MnNiO$_{8}$Se$_{2}$ (P$\bar{3}$m1) | PBEsol+DMFT (remark: not the ground state) | maximum long-time d-shell magnetic moment in the paramagnetic phase: 4.884 μB | maximum instantaneous local moment of a d shell: 4.896 μB
InN$_{4}$ScY$_{2}$ (Cmmm), neutral indium vacancy, 32-atom cell, chemical potentials of the pure elements | DFT-r2SCAN | defect formation energy: 4.7 eV
Co$_{2}$Fe$_{2}$NiPt (P$\bar{3}$m1), (10$\bar{1}$0)-oriented surface, 14.0 Å thick film | DFT (LDA) (remark: doubtful: it includes the strain energy of another functional's geometry) | E$_{surf}$: 2.9 J/m2
Hf$_{2}$MoPtSi$_{2}$ (Pmc2$_{1}$), tin substituting for silicon (site 1 of 2), 1-in-8 replacement | r2SCAN+SOC | density of states within about 0.4 eV of the Fermi energy: 0.529 states/eV per atom
GaHfSb$_{2}$Zr$_{5}$ (Amm2) | DFT-PBEsol | formation energy per atom: -0.7 eV per atom
ordered Si$_{0.5}$Ge$_{0.1875}$Sn$_{0.3125}$ (P1), neutral silicon vacancy (site 6 of 8), periodic cell with 32 atoms | DFT-r2SCAN (remark: doubtful: a label or description may not fit the structure that was computed) | average outward breathing displacement of the defect's nearest neighbours: -0.574 angstrom
kesterite CZTSe, rhenium substituting for tin, 1-in-5 replacement | optB88-vdW (remark: doubtful: it includes the strain energy of another functional's geometry) | energy of substitution: 2.9 eV
Mn$_{4}$P$_{2}$Sc (P4$_{2}$/mnm), (100)-oriented surface, 13.5 Å thick film | DFT-r2SCAN (remark: doubtful) | density of states within about 0.2 eV of the Fermi energy: 0.768 states/eV per atom
AsCrMoP$_{3}$ (Cm) | r2SCAN+rVV10 | calculated energy gap: 0.0 eV
C$_{2}$F$_{6}$MgO$_{6}$S$_{2}$ (R$\bar{3}$), isolated sheet, 1-layer | r2SCAN+D3(BJ) | cleavage energy E$_{cl}$: 0.1 J/m2
GaMgNiRu (Pmmm) | HSEsol | density of states within about 0.4 eV of the Fermi energy: 0.270 states/eV per atom
Fe$_{6}$Ga$_{2}$N (P4/mmm), vanadium substituting for iron (12-fold site), 1-in-24 replacement | PBEsol+DMFT | maximum long-time d-shell magnetic moment in the paramagnetic phase: 1.981 μB | maximum instantaneous local moment of a d shell: 2.429 μB
Mg$_{3}$O$_{7}$Zn$_{4}$ (Imm2), neutral zinc vacancy (site 2 of 2), 28-atom cell, chemical potentials of the pure elements | PBEsol+D3(BJ) (remark: doubtful: it includes the strain energy of another functional's geometry) | defect formation energy: 6.5 eV
In5Ga2P3As4 (Cm), neutral In vacancy (site 3 of 5), 42-atom cell | TM (remark: doubtful: the moment doesn't fit the electron count, so bands are partly filled on this k-mesh) | net spin magnetization integrated over the cell: 0.555 μB | largest local magnetic moment (spin contribution): 0.103 μB
Mo$_{3}$S$_{6}$Se$_{2}$Ta (P$\bar{6}$m2) | r2SCAN+D3(BJ) | unit cell dimension a: 3.239 angstrom | unit cell dimension c: 24.94 angstrom
CoMo$_{2}$W$_{2}$ (Cm), (010)-oriented surface, 9.4 Å thick film | DFT-r2SCAN | E$_{surf}$: 3.3 J/m2